Computed values

RPBE ΔSCF on r²SCAN+rVV10 geometries gives a surface Ru atom (bonded to O and 9 Ru, and to C of the adsorbate; 1.1 Å below the adsorbate-free surface's top heavy atom) beside intact adsorbed hexafluoroacetylacetone (enol) on Ru(0001), with a quarter layer of O in hcp hollows (2×2) (coverage 0.99 per nm²) (remark: its lab check passed, but had no case like this) a core-level Ru 3d5/2 binding energy (from the Fermi level, calibrated to one measured line) of 280.04 eV and a core-level Ru 3d5/2 binding-energy shift (relative to the substrate's own line) of 0.05 eV.